DFT results

L12 PtNi3 (Pm-3m), spins ferromagnetic / vdW-DF-cx / mean density of states in a window of roughly ±0.4 eV centred on E_F 1.545 states/eV per atom / spin polarisation of the electronic states near the Fermi level -46.73 % / largest on-site spin moment 0.665 Bohr magnetons
Zr₄S₂Se₅Te (No. 156), +1.5% biaxial strain in the (0001) plane / r2SCAN+D3(BJ) (remark: doubtful) / mean density of states in a window of roughly ±0.4 eV centred on E_F 0.214 states/eV per atom
Y₆CP₂S₃ (No. 12), +1.5% shear strain between [100] and [010] / DFT-r2SCAN / mean density of states in a window of roughly ±0.4 eV centred on E_F 0.249 states/eV per atom / strain-induced change in total energy 0.832 meV per atom / shearing stress 0.840 GPa
nickel digermanide (NiGe₂) (No. 64), +2.25% shear strain between [100] and [010] / DFT-PBEsol / mean density of states in a window of roughly ±0.4 eV centred on E_F 0.369 states/eV per atom / strain-induced change in total energy 0.856 meV per atom / shearing stress 0.845 GPa
ordered TaSe₀.₂₅S₂.₇₅ (No. 6), +2% biaxial strain in the (010) plane, other dimensions held / r2SCAN+D3(BJ) / mean density of states in a window of roughly ±0.4 eV centred on E_F 0.170 states/eV per atom / strain-induced change in total energy 5.548 meV per atom / mean in-plane stress σ_∥ (positive = tensile) 2.107 GPa
AlIn₂Sb₃ (No. 63) / LDA+SOC / mean density of states in a window of roughly ±0.4 eV centred on E_F 0.429 states/eV per atom
In₃N₂Sb (No. 157), -1% uniaxial strain along [0001] / DFT-HSE06 / mean density of states in a window of roughly ±0.4 eV centred on E_F 0.150 states/eV per atom
zirconium diiodide (ZrI₂) (No. 148) / rev-vdW-DF2 / mean density of states in a window of roughly ±0.4 eV centred on E_F 0.670 states/eV per atom / relative energy E_rel (reference: R3m structure) 80.43 meV per atom
Nb7Co6 (R-3m), at 12 GPa / DFT-PBEsol / mean density of states in a window of roughly ±0.4 eV centred on E_F 1.001 states/eV per atom
NbNi3 (R-3m) / SOGGA11 / mean density of states in a window of roughly ±0.4 eV centred on E_F 0.931 states/eV per atom / relative energy E_rel (reference: I4/mmm structure) 32.99 meV per atom
Ti₂W₃Si₂C₇ (No. 160), at 6 GPa / optB88-vdW (remark: doubtful: the average over energy may be far from the value at the Fermi level itself, and can even change the other way) / mean density of states in a window of roughly ±0.4 eV centred on E_F 0.402 states/eV per atom
Ni₂CoSb₈ (No. 2) / DFT-r2SCAN / mean density of states in a window of roughly ±0.4 eV centred on E_F 0.450 states/eV per atom
BiIn₅Au₆ (No. 155), +4.5% uniaxial strain along [1-100] / DFT (LDA) / mean density of states in a window of roughly ±0.4 eV centred on E_F 0.377 states/eV per atom
Ni₇LaO₁₂ (No. 204), at 3 GPa / DFT-PBEsol / mean density of states in a window of roughly ±0.4 eV centred on E_F 0.680 states/eV per atom / spin polarisation of the electronic states near the Fermi level -19.76 % / largest on-site spin moment 0.444 Bohr magnetons
CdZnLa₄As₈ (No. 121) / DFT-PBEsol / mean density of states in a window of roughly ±0.4 eV centred on E_F 0.262 states/eV per atom
AgCu₂Sn₃S₈ (No. 166) / DFT-r2SCAN / mean density of states in a window of roughly ±0.4 eV centred on E_F 0.330 states/eV per atom